1. nickel selenide Ni₂Se₃ in R3̄c, (101̄1) surface, 5.0 Å film: r2SCAN meta-GGA average nearest-neighbor distance ⟨dNN⟩ 2.284 Å, slab thickness d between the centres of the outermost atoms 3.748 Å, minimum distance between any two atoms 2.253 Å
2. CoNi₂Al₂ intermetallic in I4/mmm, (001) surface, 14.4 Å film: r2SCAN meta-GGA average nearest-neighbor distance ⟨dNN⟩ 2.419 Å, slab thickness d between the centres of the outermost atoms 12.86 Å, minimum distance between any two atoms 2.400 Å
3. Ba₂CuZn intermetallic in P6₃/mmc, (101̄1) surface, 11.2 Å film: r2SCAN meta-GGA average nearest-neighbor distance ⟨dNN⟩ 2.844 Å, slab thickness d between the centres of the outermost atoms 11.08 Å, minimum distance between any two atoms 2.493 Å
4. AlGa₄AsSb₄(010) slab in Cm, 8.5 Å film: HSE06 hybrid DFT average nearest-neighbor distance ⟨dNN⟩ 2.567 Å, slab thickness d between the centres of the outermost atoms 7.106 Å, minimum distance between any two atoms 2.437 Å
5. barium zinc germanide BaZnGe in P6₃/mmc, (112̄0) surface, 4.4 Å film: r2SCAN meta-GGA average nearest-neighbor distance ⟨dNN⟩ 2.679 Å, slab thickness d between the centres of the outermost atoms 2.488 Å, minimum distance between any two atoms 2.349 Å
6. Ga-III in I4/mmm, (101) surface, 9.5 Å film: r2SCAN meta-GGA average nearest-neighbor distance ⟨dNN⟩ 2.787 Å, slab thickness d between the centres of the outermost atoms 6.823 Å, minimum distance between any two atoms 2.764 Å
7. Au₅Ag₄Al intermetallic in P4/mmm, (110) surface, 6.2 Å film: r2SCAN meta-GGA average nearest-neighbor distance ⟨dNN⟩ 2.786 Å, slab thickness d between the centres of the outermost atoms 4.588 Å, minimum distance between any two atoms 2.602 Å
8. AlCu₂BSe₄(100) slab in I4̄, 5.4 Å film: HSE06 hybrid DFT average nearest-neighbor distance ⟨dNN⟩ 2.129 Å, slab thickness d between the centres of the outermost atoms 6.118 Å, minimum distance between any two atoms 1.881 Å